{"formula": "amorphous indium-zinc oxide (1:2 In:Zn)", "case": "O atom (bonded to 1 In and 2 Zn at 1.92 to 2.05 Å), no defects, quench #4", "xc": "LAK on r²SCAN geometries", "remark": "such values missed their lab check; a learned potential made the glass", "electric quadrupole coupling constant C_Q of the O-17 nucleus [MHz]": 4.92}